Formula; Space group; Case; Theory; Remark; Result
CdIn₂SiN₄; I-42m, #121; pressure: 10 GPa; PBEsol; without LO-TO splitting; highest zone-center phonon frequency 827 cm-1
In5As4Sb; R3m; at 0.5 GPa; r²SCAN; -; "lattice constant a 4.371 Å; lattice constant c 53.58 Å; density 5.594 g/cm³; mean distance to the nearest neighbour 2.653 Å; shortest distance from As to its first shell of neighbours 2.628 Å; longest distance from As to its first shell of neighbours 2.662 Å"
MgCdZn₃S₅; R3m, #160; -; PBEsol; -; calculated band gap 1.73 eV
InGa3P2As2; P3m1; -; HSE06; -; calculated band gap 0.93 eV
Ga₂AlN₂P; P3m1, #156; -; LAK; -; density of states within about 0.2 eV of the Fermi level 0.046 states/eV per atom
Ba₂SiO₄; I4/mmm, #139; -; evGW0@r²SCAN; -; calculated band gap 4.65 eV
K₂H₆GeO₆; R-3, #148; -; LDA; -; mean electron effective mass 0.42 m_e
FeS; P6₃/mmc, #194; -; BLYP; -; lowest optical phonon at the zone centre (negative if imaginary) -62.06 cm⁻¹
Cs₂SeF₂Cl₄; I4/mmm, #139; uniaxially strained by +2.25% along [110]; r²SCAN+SOC; -; volume 29.4 Å³/atom
Mg4IrPdIn2; P-6m2; -; r²SCAN; -; formation energy -0.41 eV/atom
Nb₅Pd; Cmmm, #65; ε_biax = -1% in the (010) plane; HSE06; without LO-TO splitting; highest zone-center phonon frequency 249 cm-1
Cd₂SnSiP₄; I-4, #82; -; PBEsol; -; calculated smallest direct gap 1.159 eV
Sc2ZnIn; Fm-3m; -; PBEsol; -; "density of states within about 0.2 eV of the Fermi level 0.791 states/eV per atom; mean Fermi velocity 2.634 10⁵ m/s"
Au₂AgIn₂Sn; P-4m2, #115; ε_biax = -2.25% in the (001) plane; r²SCAN; -; strain normal to the (001) plane 3.923 %
Cd₂AgGaTe₄; I-42m, #121; -; PBEsol; -; mean electron effective mass 0.05 m_e
Pd5AgTe; P4/mmm; -; r²SCAN; -; phonon-limited resistivity at 300 K 9.5 μΩ cm
CoPtF₆; R-3, #148; -; r²SCAN; -; largest spin moment on one atom 2.689 μB
In₃N₂P; P3m1, #156; uniaxially strained by +3% along [11-20]; r²SCAN+D4; -; "density of states within about 0.4 eV of the Fermi level 0.063 states/eV per atom; energy relative to the unstrained cell 5.557 meV/atom; uniaxial stress, positive in tension 3.284 GPa"
K₅AuO₂Se; P4/mmm, #123; constrained to the K₅AuO₂Te lattice; HSE03+SOC; -; calculated smallest direct gap 2.405 eV
SrCu₂GaSn; Imm2, #44; constrained to the SrAg₂GaSn lattice; PET-MAD-S 1.6 (machine-learned potential); without LO-TO splitting; highest zone-center phonon frequency 154 cm-1
In₂GeS; I-42d, #122; -; HISS; -; mean electron effective mass 0.07 m_e
ZrF₄; Fdd2, #43; -; r²SCAN; -; calculated band gap 6.85 eV
cubic Laves phase Cr₂Zr; -; -; HSE06; -; calculated band gap 0.00 eV
CsRbLi₂Hg₂S₄; Cmm2, #35; -; GW (G0W0 from PBEsol); -; calculated band gap 3.79 eV